First-principles data

Within r2SCAN+rVV10, TlIn3P4 [P-43m] is found to have a shear modulus of 32 GPa and an elastic modulus of 83 GPa.
Within r2SCAN meta-GGA, Hf2PbC [R-3m] is found to have a shear modulus of 58 GPa and an elastic modulus of 151 GPa.
Within r2SCAN+rVV10, AuAgK2 [Pmma, #51] is found to have a shear modulus of 8 GPa and an elastic modulus of 22 GPa.
Within r2SCAN meta-GGA, Cu2Cs6Si2Te7Se [Pm, #6] is found to have a shear modulus of 5 GPa and an elastic modulus of 13 GPa.
Within r2SCAN+rVV10, Sr4SiBi4 [P-43n, #218] is found to have a shear modulus of 20 GPa and an elastic modulus of 51 GPa.
Ni2WMoSe4Cl4 [P-6m2] was studied in r2SCAN+rVV10, where its shear modulus equals 25 GPa and its elastic modulus equals 63 GPa.
RhCoFe4 [P3m1, #156] was studied in r2SCAN meta-GGA, where its shear modulus equals 106 GPa and its elastic modulus equals 271 GPa.
Al4Ga4Fe17V7 [I4/mmm, #139] was studied in r2SCAN meta-GGA, where its shear modulus equals 97 GPa and its elastic modulus equals 241 GPa.